crystal  symmetry  theory  remark  heat of formation [eV atom⁻¹]
Ga3Al2P4Bi  R3m  MACE-MPA-0 (machine-learned potential)  -  -0.37
YAlN2  P2/m  PET-MAD-S 1.6 (machine-learned potential)  -  -1.45
kesterite Li2CuPS4  -  r2SCAN meta-GGA  -  -0.86
HfPtS3Se  Cm  r2SCAN meta-GGA  doubtful: it includes the strain energy of another functional's geometry  -1.02
ScLa2Zn3  P4/mmm  N12  -  -0.27
BaPt3  R-3m  r2SCAN meta-GGA  -  -0.71
Sr3S2Se  P-3m1  r2SCAN meta-GGA  -  -2.43
HfTiCN  Pmma  PET-MAD-S 1.6 (machine-learned potential)  -  -1.35
SnZnS2  C2  TM  -  -0.54
Pb3Se4  Pbam  PET-MAD-S 1.6 (machine-learned potential)  -  -0.46
NaAlBiH  P6_3mc  PET-OMat-S (machine-learned potential)  -  -0.15
NbVN2  Imm2  DFT (PBEsol)  -  -1.30